Computed values

compound  symmetry  case  functional  remark  surface energy per unit area [J/m2]
ZrIr  #63  (0 0 1) surface plane, 4.3 Å slab  r2SCAN+SOC  doubtful: it includes the strain energy of another functional's geometry  1.92
RbNa2SbO4  I-42m  (100) surface, 14.9 Å film  MACE-MPA-0 (machine-learned potential)  -  0.48
PtNiZn3  C2/c  (001) surface, 8.6 Å film  MACE-MPA-0 (machine-learned potential)  -  1.02
RuRh2Pd  P4/mmm  (110) surface, 5.7 Å film  MACE-MPA-0 (machine-learned potential)  -  2.24